Relaxed structures from a DFT study of interstitial F in a stack of amorphous HfO2 between TiN(001) electrodes

They can include metastable forms and reference structures, such as a clean host or a free molecule. Learned potentials proposed many of the starting structures, and made any amorphous part.

A periodic cell (FHf53N65O106Ti65), relaxed in r2SCAN:
290
Lattice="10.79 0 0 0 10.79 0 -0.3902 -0.1193 27.2244" pbc="T T T"
Ti 2.441 0.739 0.049
N 10.331 4.486 0.01
Ti 5.734 5.733 0.029
N 1.183 6.954 0.037
Ti 3.276 7.352 0.045
N 0.358 0.334 0.067
N 4.516 1.176 0.067
Ti 6.573 1.683 0.069
N 8.669 2.005 0.078
Ti 10.744 2.335 0.107
Ti 8.202 4.078 0.064
Ti 1.665 4.928 0.064
N 7.807 6.164 0.058
Ti 9.882 6.581 0.09
Ti 7.345 8.158 0.056
Ti 0.79 9.059 0.097
Ti 4.898 9.888 0.073
Ti 9.1 10.788 0.105
N 2.434 0.749 2.14
Ti 4.51 1.163 2.134
N 6.577 1.592 2.139
N 10.737 2.409 2.141
Ti 2.041 2.815 2.119
N 4.092 3.246 2.1
Ti 6.156 3.651 2.107
N 8.235 4.078 2.135
Ti 10.325 4.497 2.105
N 1.607 4.894 2.121
Ti 3.658 5.324 2.1
N 5.743 5.733 2.098
Ti 7.816 6.155 2.145
N 9.894 6.563 2.144
Ti 1.183 6.964 2.143
N 3.26 7.387 2.114
Ti 5.343 7.81 2.135
N 7.401 8.229 2.12
Ti 9.473 8.63 2.085
Ti 2.849 9.462 2.071
N 4.914 9.883 2.137
Ti 6.975 10.322 2.079
N 9.069 10.722 2.15
Ti 0.354 0.343 2.165
Ti 8.654 2.002 2.157
N 0.769 9.05 2.151
Ti 10.724 2.408 4.23
N 2.01 2.826 4.237
Ti 4.082 3.248 4.226
N 6.156 3.658 4.222
Ti 8.234 4.07 4.237
N 10.313 4.487 4.234
Ti 1.607 4.898 4.219
N 3.668 5.314 4.231
Ti 5.733 5.733 4.227
N 7.822 6.148 4.242
N 1.181 6.977 4.232
Ti 3.251 7.402 4.229
N 5.333 7.808 4.221
Ti 7.414 8.237 4.241
N 9.481 8.639 4.245
Ti 0.764 9.063 4.243
N 2.842 9.469 4.242
Ti 4.913 9.878 4.244
N 6.989 10.298 4.239
N 0.351 0.338 4.272
Ti 2.428 0.741 4.269
N 4.497 1.169 4.252
Ti 6.576 1.571 4.254
N 8.65 1.995 4.256
Ti 9.898 6.568 4.252
Ti 9.062 10.708 4.272
N 6.571 1.573 6.349
N 4.074 3.24 6.334
Ti 6.156 3.646 6.326
N 8.233 4.063 6.341
Ti 10.32 4.486 6.34
N 5.746 5.73 6.311
Ti 1.159 6.981 6.316
N 3.255 7.392 6.317
Ti 5.35 7.815 6.307
N 7.418 8.22 6.346
Ti 0.34 0.35 6.381
N 2.408 0.768 6.369
Ti 4.481 1.189 6.392
Ti 8.638 2.001 6.36
N -0.079 2.412 6.387
Ti 1.984 2.823 6.35
N 1.591 4.902 6.371
Ti 3.676 5.294 6.377
Ti 7.826 6.135 6.351
N 9.899 6.556 6.359
Ti 9.497 8.63 6.387
N 0.759 9.059 6.35
Ti 2.827 9.484 6.413
N 4.913 9.887 6.351
Ti 6.989 10.285 6.384
N 9.059 10.709 6.389
Ti 3.261 7.363 8.298
Ti 2.353 0.806 8.424
Ti 6.572 1.556 8.4
Ti 4.074 3.312 8.398
N 6.15 3.645 8.381
Ti 8.222 4.003 8.399
N 10.312 4.484 8.437
Ti 5.745 5.755 8.366
Ti 9.98 6.525 8.436
N 1.189 6.992 8.421
N 5.336 7.811 8.408
Ti 7.411 8.243 8.402
Ti 0.736 9.019 8.4
Ti 4.962 9.818 8.395
N 4.463 1.193 8.541
N 8.597 1.979 8.533
Ti -0.092 2.472 8.529
N 1.978 2.844 8.459
Ti 1.547 4.9 8.501
N 3.667 5.351 8.527
N 7.833 6.124 8.496
N 2.849 9.442 8.527
Ti 9.04 10.718 8.467
N 0.337 0.357 8.569
N 9.51 8.625 8.552
N 6.98 10.257 8.557
O 5.769 5.768 10.427
O 10.397 2.312 10.501
O 8.221 4.068 10.456
O 7.655 8.152 10.489
O 0.762 9.236 10.504
O 2.46 0.582 10.647
O 6.538 1.295 10.555
O 4.089 3.358 10.57
O 1.702 5.195 10.566
Hf 7.724 5.996 10.647
O 9.849 6.505 10.578
Hf 2.849 9.256 10.649
O 4.806 10.056 10.633
Hf 4.459 1.431 10.699
Hf 3.803 5.356 10.722
O 9.002 10.661 10.678
O 3.446 7.391 11.088
Hf 0.304 0.587 11.18
Hf 8.327 2.204 11.188
Hf 9.726 8.52 11.172
Hf 6.777 9.883 11.272
Hf 0.583 5.585 12.162
O 5.708 8.476 12.539
O 7.186 3.031 12.671
O 7.716 6.156 12.75
O 10.525 7.412 12.735
O 8.333 9.013 12.67
O 1.247 1.425 12.752
O 9.545 1.588 12.793
O 4.177 1.672 12.752
O 4.235 5.422 12.796
O 2.59 9.246 12.769
O -0.137 9.947 12.756
O 6.974 0.263 12.925
O 1.871 4.021 13.038
O 10.016 4.345 12.977
Hf 3.971 7.498 13.281
O 1.904 6.601 13.507
Hf 2.766 0.437 13.635
Hf 3.78 3.617 13.692
Hf 7.876 4.406 13.779
Hf 7.153 7.808 13.842
Hf 8.925 10.708 13.805
Hf 0.412 2.881 13.977
Hf 0.851 8.445 14.078
O 4.377 10.284 14.538
O 5.452 7.156 14.69
Hf 6.013 0.788 14.761
O 2.446 2.19 14.79
O 1.711 10.167 15.044
O 7.968 1.29 15.116
O 4.986 2.465 15.099
O 6.46 4.795 15.073
O 7.354 9.511 15.064
O 2.95 7.932 15.156
O 9.971 9.51 15.243
O 9.016 3.894 15.378
O -0.096 1.507 15.457
O 0.684 4.573 15.489
O 3.451 4.556 15.475
O 8.145 6.993 15.648
Hf 2.087 6.046 15.654
O 0.281 7.089 15.716
Hf 3.858 9.544 16.433
Hf 9.879 5.386 16.511
Hf 6.196 6.196 16.456
Hf 0.453 10.574 16.545
O 5.576 0.118 16.606
Hf 8.99 2.234 16.628
Hf 3.499 2.598 16.602
Hf 8.298 8.922 16.743
O 2.993 0.679 17.066
O 4.835 7.83 17.104
O 9.434 0.387 17.331
O 7.356 2.249 17.707
O 10.207 3.631 17.699
O 7.685 5.094 17.707
O 2.048 6.388 17.719
O 1.942 9.292 17.663
O 4.978 5.165 17.816
O 10.11 8.958 17.769
O 4.895 2.394 18
O 2.357 3.559 18.007
O 7.194 7.56 17.956
F 0.946 1.164 18.108
O 7.447 10.075 18.223
O 10.053 6.384 18.339
O 4.401 9.852 18.524
Hf 5.938 0.677 18.613
Hf 0.782 7.801 18.616
Hf 6.332 3.739 18.688
Hf 3.241 5.199 18.977
Hf 2.641 0.053 19.13
Hf 5.396 8.057 19.077
Hf 0.619 2.975 19.265
Hf 9.335 10.407 19.284
Hf 8.248 6.342 19.436
O 9.837 1.6 19.646
O 0.555 9.966 19.845
O 3.741 7.054 19.919
O 6.59 2.135 20.022
O 8.676 8.486 20.102
O 4.339 0.929 20.168
O 4.583 4.173 20.245
O 6.334 6.563 20.152
O 1.853 4.434 20.328
O 7.547 4.403 20.269
O 1.848 1.572 20.438
O 1.074 7.138 20.483
O 5.965 9.359 20.553
O 8.066 0.256 20.731
O 10.195 3.77 20.656
Hf 8.424 2.479 20.82
O 2.876 9.633 20.803
O 9.276 6.247 21.24
Hf 3.496 2.704 21.549
Hf 0.348 5.368 21.532
Hf 5.744 5.279 21.709
Hf 7.799 9.323 21.703
Hf 2.738 7.598 21.779
Hf 4.651 10.385 21.814
Hf 1.075 10.624 21.797
O 9.917 10.39 22.33
O 4.105 6.104 22.628
O 3.513 1.021 22.663
O 5.029 3.45 22.7
O 6.552 7.092 22.718
O 8.515 2.167 22.759
O 4.228 8.632 22.778
O 2.308 3.597 22.93
O 1.651 6.233 22.858
O 7.109 4.683 23.047
O 1.693 9.118 22.953
O 6.399 10.31 22.965
O 0.778 1.362 23.097
Hf 8.463 6.209 23.093
O 8.831 8.218 23.11
O 10.047 4.824 23.162
Hf 9.66 1.024 23.759
Hf 2.981 5.257 24.272
Hf 5.22 7.55 24.269
Hf 1.827 2.406 24.621
Hf 5.977 3.599 24.596
Hf 2.371 9.301 24.929
O 5.158 5.567 24.985
O 3.1 7.271 24.994
Hf 6.423 10.461 25.029
O 8.593 10.55 25.015
O 6.155 1.627 25.104
O -0.309 2.361 25.142
O 3.681 3.332 25.108
Hf 9.9 4.368 25.121
O 9.277 6.428 25.068
Hf 9.237 8.512 25.074
O 4.567 9.564 25.132
O 2.172 0.522 25.218
O 1.248 4.559 25.166
O 6.956 8.293 25.151
O 0.368 8.973 25.232
O 7.923 3.889 25.267
N 1.657 2.668 27.137
N 5.772 3.577 27.087
N 2.463 9.315 27.133
Ti 3.718 3.12 27.219
N 3.282 5.201 27.199
N 4.948 7.674 27.217
N 9.071 8.541 27.201
N 6.592 10.232 27.178

A periodic cell (Hf53N65O106Ti65), relaxed in r2SCAN:
289
Lattice="10.79 0 0 0 10.79 0 -0.3902 -0.1193 27.2244" pbc="T T T"
Ti 2.433 0.736 0.045
N 10.323 4.486 0.015
Ti 5.73 5.721 0.022
N 1.18 6.945 0.041
Ti 3.276 7.338 0.045
Ti 7.342 8.157 0.043
N 0.35 0.327 0.07
N 4.508 1.167 0.069
Ti 6.567 1.67 0.064
N 8.662 1.998 0.079
Ti 10.737 2.33 0.107
Ti 8.191 4.071 0.055
Ti 1.663 4.918 0.063
N 7.802 6.157 0.054
Ti 9.875 6.58 0.086
Ti 0.777 9.05 0.091
Ti 4.896 9.88 0.069
Ti 9.089 10.775 0.094
N 2.429 0.743 2.14
Ti 4.505 1.158 2.135
N 6.572 1.586 2.135
N 10.733 2.404 2.142
Ti 2.038 2.809 2.124
N 4.089 3.24 2.102
Ti 6.152 3.646 2.114
N 8.23 4.072 2.132
Ti 10.319 4.493 2.108
N 1.603 4.888 2.123
Ti 3.656 5.317 2.107
N 5.74 5.727 2.098
Ti 7.813 6.15 2.143
N 9.89 6.559 2.14
Ti 1.179 6.959 2.143
N 3.257 7.38 2.117
Ti 5.34 7.803 2.134
N 7.398 8.224 2.113
Ti 9.467 8.623 2.082
N 0.764 9.043 2.148
Ti 2.848 9.455 2.076
N 4.911 9.877 2.135
Ti 6.969 10.315 2.08
N 9.063 10.715 2.143
Ti 0.35 0.336 2.167
Ti 8.649 1.996 2.157
Ti 10.721 2.405 4.228
N 2.007 2.823 4.24
Ti 4.08 3.245 4.233
N 6.155 3.655 4.224
Ti 8.232 4.067 4.239
N 10.31 4.483 4.237
Ti 1.604 4.894 4.224
N 3.667 5.311 4.235
Ti 5.732 5.73 4.231
N 7.82 6.145 4.242
Ti 9.896 6.564 4.249
N 1.179 6.973 4.234
Ti 3.249 7.397 4.234
N 5.331 7.804 4.224
Ti 7.413 8.232 4.239
N 9.478 8.635 4.242
Ti 0.761 9.058 4.243
N 2.839 9.465 4.245
Ti 4.91 9.874 4.247
N 6.987 10.293 4.237
N 0.348 0.334 4.271
Ti 2.425 0.739 4.272
N 4.495 1.165 4.252
Ti 6.573 1.568 4.252
N 8.647 1.992 4.255
Ti 9.06 10.703 4.266
N 4.073 3.239 6.338
Ti 6.157 3.645 6.326
N 8.233 4.061 6.346
Ti 10.319 4.484 6.343
N 5.746 5.729 6.318
Ti 1.159 6.978 6.322
N 3.254 7.391 6.325
Ti 5.348 7.814 6.312
N 7.417 8.218 6.35
Ti 0.339 0.348 6.378
N 2.407 0.765 6.373
Ti 4.481 1.185 6.39
N 6.57 1.571 6.351
Ti 8.639 1.998 6.356
N -0.08 2.41 6.389
Ti 1.981 2.822 6.352
N 1.59 4.901 6.378
Ti 3.674 5.297 6.378
Ti 7.827 6.134 6.354
N 9.898 6.554 6.363
Ti 9.495 8.628 6.385
N 0.759 9.057 6.353
Ti 2.827 9.479 6.413
N 4.912 9.884 6.354
Ti 6.99 10.282 6.38
N 9.059 10.706 6.389
Ti 3.261 7.361 8.315
Ti 2.352 0.808 8.429
Ti 6.577 1.554 8.406
Ti 4.078 3.313 8.4
N 6.152 3.643 8.379
Ti 8.221 4.003 8.408
N 10.312 4.483 8.439
Ti 5.751 5.757 8.376
Ti 9.975 6.526 8.449
N 1.186 6.992 8.424
N 5.339 7.812 8.411
Ti 7.417 8.244 8.414
Ti 0.734 9.021 8.406
Ti 4.966 9.821 8.4
N 4.466 1.196 8.537
N 8.6 1.978 8.52
Ti -0.095 2.466 8.545
N 1.976 2.843 8.46
Ti 1.546 4.899 8.517
N 3.67 5.349 8.532
N 7.834 6.123 8.506
N 9.509 8.625 8.541
N 2.849 9.442 8.528
N 6.982 10.259 8.542
Ti 9.04 10.717 8.476
N 0.337 0.356 8.553
O 5.773 5.766 10.425
O 10.393 2.309 10.502
O 4.098 3.362 10.546
O 8.216 4.06 10.453
O 7.662 8.153 10.497
O 0.764 9.243 10.502
O 2.459 0.596 10.627
O 6.544 1.299 10.556
O 1.705 5.198 10.566
O 9.847 6.51 10.583
O 4.809 10.061 10.632
Hf 4.465 1.435 10.709
Hf 3.804 5.359 10.744
Hf 7.729 5.991 10.681
Hf 2.849 9.265 10.662
O 9.004 10.659 10.679
O 3.446 7.395 11.042
Hf 0.31 0.593 11.215
Hf 8.324 2.202 11.227
Hf 9.734 8.524 11.203
Hf 6.773 9.871 11.32
Hf 0.594 5.585 12.186
O 5.723 8.469 12.545
O 4.181 1.695 12.731
O 7.185 3.042 12.684
O 8.332 9.012 12.691
O -0.134 9.944 12.749
O 1.264 1.4 12.779
O 9.569 1.579 12.806
O 4.25 5.438 12.799
O 7.72 6.148 12.769
O 10.537 7.414 12.751
O 2.622 9.26 12.764
O 6.978 0.274 12.946
O 1.894 4.019 13.023
O 10.017 4.345 12.983
Hf 3.982 7.517 13.303
O 1.922 6.609 13.505
Hf 2.818 0.433 13.659
Hf 3.809 3.615 13.707
Hf 7.866 4.397 13.832
Hf 8.936 10.703 13.841
Hf 7.179 7.8 13.887
Hf 0.435 2.896 13.989
Hf 0.836 8.472 14.127
O 4.419 10.289 14.546
O 5.458 7.197 14.717
Hf 6.075 0.802 14.833
O 2.48 2.202 14.77
O 8.026 1.327 15.115
O 4.996 2.459 15.109
O 6.432 4.834 15.081
O 7.369 9.536 15.086
O 1.795 10.156 15.079
O 2.968 7.922 15.163
O 10.028 9.504 15.211
O 8.988 3.883 15.428
O 0.671 4.612 15.402
O 3.449 4.54 15.484
O 0.006 1.631 15.575
Hf 2.095 6.037 15.635
O 8.171 6.988 15.645
O 0.304 7.113 15.729
Hf 9.866 5.437 16.463
Hf 6.19 6.227 16.494
Hf 3.815 9.543 16.453
Hf 0.553 -0.072 16.584
O 5.503 0.123 16.64
Hf 3.475 2.596 16.607
Hf 9.026 2.259 16.776
Hf 8.346 9.023 16.778
O 9.341 0.263 17.099
O 2.747 0.723 17.082
O 4.811 7.848 17.144
O 7.236 2.32 17.554
O 10.264 3.784 17.653
O 7.629 5.142 17.736
O 2.037 6.347 17.701
O 1.959 9.233 17.706
O 4.944 5.148 17.799
O 10.165 8.998 17.811
O 7.184 7.632 17.947
O 4.815 2.367 18.039
O 2.32 3.565 17.973
O 10.005 6.431 18.297
O 7.472 10.154 18.266
O 4.333 9.898 18.534
Hf 5.875 0.652 18.645
Hf 0.784 7.748 18.597
Hf 6.301 3.725 18.661
Hf 3.237 5.215 18.987
Hf 2.472 0.028 19.139
O 9.541 1.845 19.117
Hf 0.628 2.888 19.124
Hf 5.405 8.13 19.098
Hf 9.505 10.546 19.143
Hf 8.236 6.398 19.43
O 3.761 7.063 19.903
O 6.648 2.078 19.967
O 0.531 9.942 20.027
O 8.676 8.478 20.102
O 4.278 0.999 20.227
O 4.604 4.157 20.219
O 6.331 6.626 20.18
O 7.511 4.406 20.264
O 1.743 1.551 20.437
O 1.954 4.312 20.361
O 1.129 7.007 20.438
O 6.028 9.56 20.481
O 10.289 3.593 20.695
O 8.417 0.358 20.755
Hf 8.447 2.525 20.787
O 2.88 9.618 20.836
O 9.33 6.16 21.201
Hf 3.426 2.71 21.471
Hf 0.408 5.252 21.533
Hf 7.94 9.447 21.649
Hf 5.753 5.238 21.687
Hf 2.749 7.584 21.768
Hf 4.632 10.416 21.806
Hf 1.138 10.629 21.895
O 9.97 10.323 22.525
O 3.371 0.99 22.646
O 4.088 6.07 22.605
O 8.506 2.157 22.744
O 4.984 3.421 22.675
O 4.307 8.593 22.712
O 6.541 6.965 22.77
O 2.272 3.608 22.936
O 1.638 6.221 22.858
O 6.433 10.337 22.937
O 7.126 4.597 23.008
Hf 8.475 6.165 23.037
O 1.748 9.073 22.999
O 0.729 1.422 23.112
O 8.782 8.179 23.067
O 10.055 4.77 23.158
Hf 9.634 1.052 23.794
Hf 2.975 5.238 24.242
Hf 5.227 7.517 24.237
Hf 5.969 3.579 24.546
Hf 1.817 2.4 24.607
O 5.156 5.53 24.977
O 9.272 6.425 25.036
O 3.108 7.253 24.993
Hf 9.231 8.511 25.017
Hf 2.373 9.279 24.953
Hf 6.412 10.448 24.992
O 6.149 1.617 25.11
O 3.676 3.312 25.109
Hf 9.895 4.372 25.118
O 6.945 8.295 25.143
O 4.553 9.564 25.111
O 8.573 10.544 25.05
O 2.144 0.508 25.227
O -0.315 2.367 25.184
O 1.245 4.552 25.181
O 0.361 8.944 25.245
O 7.914 3.883 25.269
N 5.767 3.565 27.104
N 1.653 2.663 27.157
Ti 3.715 3.115 27.211
N 3.279 5.191 27.211
N 4.944 7.666 27.22
N 9.066 8.53 27.173
N 2.456 9.306 27.151
N 6.581 10.226 27.17

A periodic cell (FHf53N65O106Ti65), relaxed in HSE06:
290
Lattice="10.79 0 0 0 10.79 0 -0.3902 -0.1193 27.2244" pbc="T T T"
Ti 4.124 3.27 0.024
N 10.325 4.489 0.039
N 5.336 7.803 0.039
N 0.357 0.336 0.085
Ti 2.416 0.752 0.068
N 4.51 1.171 0.115
Ti 6.585 1.692 0.087
N 8.649 2.011 0.11
Ti 10.728 2.296 0.147
Ti 8.166 4.099 0.087
Ti 1.694 4.907 0.102
Ti 5.691 5.733 0.073
N 7.81 6.173 0.102
Ti 9.902 6.626 0.092
N 1.172 6.956 0.067
Ti 3.261 7.354 0.078
Ti 7.364 8.137 0.082
Ti 0.735 9.107 0.128
Ti 4.918 9.894 0.098
Ti 9.091 10.773 0.131
N 2.421 0.75 2.148
N 10.729 2.419 2.142
Ti 2.02 2.82 2.132
N 4.082 3.254 2.107
Ti 6.166 3.613 2.103
N 8.229 4.08 2.139
Ti 10.31 4.534 2.11
N 1.601 4.892 2.13
Ti 3.632 5.36 2.085
N 5.743 5.736 2.113
N 3.255 7.386 2.131
N 7.396 8.229 2.127
Ti 9.477 8.591 2.065
Ti 2.867 9.453 2.055
Ti 6.927 10.364 2.065
Ti 0.35 0.348 2.198
Ti 4.512 1.13 2.158
N 6.576 1.594 2.164
Ti 8.666 2.034 2.18
Ti 7.845 6.131 2.185
N 9.889 6.568 2.165
Ti 1.158 6.946 2.169
Ti 5.348 7.842 2.176
N 0.772 9.051 2.165
N 4.901 9.877 2.158
N 9.068 10.727 2.157
N 4.492 1.165 4.242
Ti 10.721 2.367 4.188
N 2.014 2.821 4.242
Ti 4.092 3.284 4.204
N 6.153 3.654 4.228
Ti 8.207 4.061 4.232
N 10.307 4.487 4.229
Ti 1.641 4.878 4.186
N 3.657 5.312 4.229
Ti 5.686 5.754 4.224
N 7.818 6.153 4.237
N 1.177 6.982 4.227
Ti 3.26 7.39 4.226
N 5.332 7.808 4.213
N 9.476 8.637 4.248
Ti 0.756 9.11 4.215
N 2.839 9.471 4.24
Ti 4.897 9.832 4.25
N 6.981 10.293 4.234
N 0.355 0.34 4.273
Ti 2.41 0.744 4.291
Ti 6.584 1.532 4.288
N 8.64 1.989 4.251
Ti 9.903 6.597 4.291
Ti 7.396 8.262 4.264
Ti 9.082 10.7 4.298
N 6.575 1.578 6.33
Ti 8.604 2.032 6.331
Ti 1.993 2.807 6.33
N 4.068 3.23 6.308
Ti 6.132 3.621 6.315
N 8.228 4.062 6.337
Ti 10.338 4.523 6.319
N 5.743 5.727 6.297
Ti 7.858 6.108 6.316
Ti 1.121 6.972 6.276
N 3.249 7.382 6.303
Ti 5.358 7.817 6.261
N 7.423 8.214 6.343
N 0.75 9.059 6.33
N 4.911 9.883 6.342
Ti 0.318 0.341 6.355
N 2.399 0.776 6.352
Ti 4.498 1.207 6.37
N -0.085 2.407 6.378
N 1.587 4.894 6.352
Ti 3.658 5.248 6.39
N 9.894 6.543 6.35
Ti 9.516 8.581 6.394
Ti 2.805 9.5 6.426
Ti 6.99 10.309 6.391
N 9.051 10.709 6.378
Ti 3.269 7.358 8.24
N 6.146 3.643 8.342
Ti 5.727 5.772 8.332
Ti 2.321 0.782 8.379
Ti 6.587 1.506 8.356
N 1.972 2.846 8.415
Ti 4.078 3.351 8.373
Ti 8.218 3.987 8.376
N 10.308 4.476 8.407
Ti 9.973 6.529 8.391
N 1.184 6.989 8.382
N 5.332 7.811 8.383
Ti 7.372 8.263 8.368
Ti 0.776 9.008 8.382
Ti 4.923 9.778 8.367
Ti 9.078 10.717 8.426
N 0.341 0.348 8.53
N 4.45 1.186 8.51
N 8.594 1.971 8.502
Ti -0.108 2.48 8.517
Ti 1.556 4.884 8.475
N 3.657 5.365 8.511
N 7.828 6.122 8.467
N 9.511 8.627 8.541
N 2.851 9.429 8.517
N 6.965 10.246 8.552
O 8.214 4.064 10.399
O 5.767 5.773 10.38
O 6.532 1.294 10.53
O 10.397 2.301 10.458
O 4.092 3.365 10.52
O 1.7 5.195 10.539
O 9.829 6.504 10.544
O 7.639 8.147 10.452
O 0.756 9.249 10.479
O 2.45 0.579 10.618
Hf 7.723 5.996 10.621
Hf 2.844 9.256 10.632
O 4.8 10.061 10.605
O 9.001 10.658 10.645
Hf 4.45 1.437 10.655
Hf 3.803 5.361 10.696
O 3.443 7.392 11.117
Hf 9.72 8.518 11.123
Hf 0.298 0.585 11.183
Hf 8.321 2.2 11.154
Hf 6.772 9.884 11.245
Hf 0.599 5.582 12.149
O 5.705 8.482 12.526
O 7.223 3.058 12.636
O 8.329 9.008 12.634
O 9.545 1.566 12.742
O 4.146 1.686 12.712
O 7.722 6.159 12.731
O 10.557 7.418 12.683
O -0.144 9.941 12.739
O 1.242 1.421 12.753
O 4.235 5.408 12.771
O 2.589 9.256 12.76
O 6.971 0.263 12.906
O 1.874 4.025 13.027
O 10.034 4.348 12.978
Hf 3.968 7.494 13.266
O 1.91 6.599 13.507
Hf 2.77 0.439 13.632
Hf 3.778 3.613 13.685
Hf 7.898 4.415 13.771
Hf 7.146 7.816 13.824
Hf 8.923 10.7 13.775
Hf 0.433 2.889 13.984
Hf 0.852 8.443 14.059
O 4.373 10.297 14.541
O 5.453 7.154 14.674
Hf 6.027 0.769 14.76
O 2.447 2.196 14.783
O 7.362 9.531 15.036
O 1.705 10.163 15.034
O 7.982 1.297 15.09
O 4.981 2.445 15.077
O 6.493 4.808 15.071
O 2.953 7.933 15.15
O 9.97 9.511 15.232
O 9.035 3.904 15.38
O -0.09 1.51 15.452
O 0.71 4.559 15.503
O 3.459 4.552 15.47
O 8.108 7.045 15.645
Hf 2.098 6.054 15.657
O 0.287 7.071 15.698
Hf 3.865 9.543 16.438
Hf 9.916 5.353 16.539
Hf 6.213 6.21 16.453
Hf 0.45 10.569 16.535
O 5.587 0.101 16.602
Hf 8.992 2.226 16.614
Hf 3.506 2.601 16.598
Hf 8.295 8.94 16.735
O 3.014 0.679 17.072
O 4.854 7.835 17.104
O 9.439 0.385 17.323
O 7.357 2.265 17.681
O 10.219 3.622 17.701
O 7.695 5.11 17.716
O 2.046 6.387 17.727
O 1.94 9.298 17.666
O 4.992 5.178 17.832
O 10.109 8.959 17.766
O 4.907 2.407 17.989
O 2.371 3.554 18.019
O 7.203 7.573 17.972
F 0.959 1.153 18.109
O 7.459 10.092 18.233
O 10.062 6.388 18.349
O 4.406 9.843 18.527
Hf 5.935 0.686 18.6
Hf 0.783 7.806 18.632
Hf 6.346 3.745 18.69
Hf 3.252 5.197 18.991
Hf 2.648 0.046 19.138
Hf 5.403 8.052 19.086
Hf 0.633 2.965 19.278
Hf 9.339 10.408 19.287
Hf 8.252 6.353 19.446
O 9.841 1.604 19.64
O 3.75 7.048 19.933
O 0.56 9.959 19.861
O 6.618 2.124 20
O 8.689 8.493 20.116
O 4.348 0.922 20.16
O 6.346 6.565 20.169
O 4.587 4.171 20.262
O 1.858 4.425 20.34
O 7.552 4.399 20.274
O 1.853 1.565 20.449
O 1.086 7.128 20.494
O 5.982 9.356 20.561
O 10.208 3.763 20.667
O 8.101 0.255 20.758
Hf 8.439 2.477 20.827
O 2.88 9.633 20.816
O 9.277 6.24 21.256
Hf 0.349 5.364 21.549
Hf 3.495 2.705 21.577
Hf 5.746 5.277 21.731
Hf 7.809 9.328 21.718
Hf 2.743 7.599 21.8
Hf 4.663 10.377 21.814
Hf 1.087 10.618 21.823
O 9.939 10.381 22.37
O 3.537 1.018 22.658
O 5.022 3.466 22.724
O 4.106 6.106 22.653
O 6.551 7.068 22.746
O 8.545 2.161 22.765
O 4.25 8.624 22.773
O 1.658 6.226 22.868
O 2.313 3.588 22.966
O 1.719 9.121 22.98
O 6.403 10.3 22.986
O 0.794 1.348 23.139
O 7.112 4.671 23.066
Hf 8.463 6.202 23.11
O 8.817 8.212 23.132
O 10.053 4.837 23.19
Hf 9.67 1.02 23.783
Hf 2.979 5.257 24.293
Hf 5.211 7.551 24.279
Hf 5.973 3.608 24.624
Hf 1.819 2.416 24.668
O 5.151 5.571 25.006
O 3.102 7.273 25.011
Hf 2.362 9.299 24.983
O 8.586 10.553 25.04
O 6.153 1.635 25.132
O 3.677 3.336 25.143
O 9.272 6.428 25.093
Hf 9.228 8.509 25.098
Hf 6.412 10.466 25.06
O -0.32 2.367 25.173
Hf 9.901 4.379 25.162
O 1.245 4.557 25.195
O 6.941 8.292 25.188
O 4.557 9.561 25.154
O 2.171 0.532 25.265
O 7.916 3.908 25.309
O 0.358 8.985 25.264
N 5.764 3.587 27.1
N 1.66 2.666 27.152
N 3.276 5.203 27.196
N 9.044 8.558 27.216
N 2.455 9.325 27.159
N 6.59 10.232 27.202
